MEAM (force field) gives the (110) facet of Cu2 Pt3 (P4/m, No. 83) (12.9 Å film) a surface energy of 2.0 J/m². DFT (r2SCAN) gives the (100) facet of As1 Au1 Te1 (C2/m, No. 12) (17.2 Å film) a surface energy of 0.4 J/m². SevenNet-0+D3(BJ) (machine-learned potential) predicts that the (11-20) surface of HgZnO2 (R-3m) (8.0 Å film) has a surface energy of 0.6 J/m². SevenNet-0+D3(BJ) (machine-learned potential) predicts that the (11$\bar{2}$0) facet of Ag1 La1 Se1 Te1 (R$\bar{3}$m, No. 166) (11.8 Å film) has a surface energy of 0.7 J/m².